Calculated properties

[r2SCAN+rVV10] (101)-oriented alpha-cristobalite SiO2 with 4.9 Q3 Si-OH surface sites per nm², band of the C-H stretch of CH3 bonded to N (one mode per cell) at the reacting site after the step Hf-O-H* + Hf(NMe2)4 → Hf-O-Hf(NMe2)3* + HNMe2 (earlier: HfCl4 binds at O-H and loses Cl as HCl, then H2O replaces the grafted group's Cl with OH, releasing HCl (three times)), A_cell = 1.6 nm² (remark: not checked against measurements; the product may have lower forms): IR band intensity per simulation cell (electric field along the surface normal) = 22 km/mol
[r2SCAN molecular dynamics] monoclinic HfO2(001) after fluorination, with 7.6 bridging F per nm², recoil ejection of Hf from the surface, kick 25° from the outward normal at a random open azimuth to the Hf atom, which has 4 Hf-O and 2 Hf-F bonds to the surface and lies 1.13 Å below the highest atom, 1.06 nm² cell at 0 K (remark: not checked against measurements): est. post-escape outward K.E. of HfFO2 (recoil energy 39.57 eV) = 9.57 eV